Calculated properties

Formula, System, Functional, Remark, Result
MoOCl4 on Mo(110) with 5.3 preadsorbed O atoms per nm², 1.12 nm² cell, rev-vdW-DF2, "the layer rearranges into a higher form than its reference, and a lower one may exist; an adsorbed state may be short-lived; it may split as it lands", shortest bond from adsorbate Mo to surface Mo 2.60 Å; shortest bond from adsorbate Cl to surface Mo 2.53 Å; shortest bond from adsorbate O to surface Mo 2.11 Å; longest Mo-Cl bond length within the adsorbate 2.70 Å; Mo-O bond length within the adsorbate 2.12 Å
MoNI3(ads) on β-Mo2N(001) (Mo/N-term.), -, rev-vdW-DF2, "the program warned about an electronic state; some starts fell apart, so it may be short-lived", shortest bond from adsorbate Mo to surface Mo 2.41 Å; shortest bond from adsorbate I to surface Mo 2.88 Å; shortest bond from adsorbate N to surface Mo 1.94 Å; longest Mo-I bond length within the adsorbate 3.25 Å; Mo-N bond length within the adsorbate 1.81 Å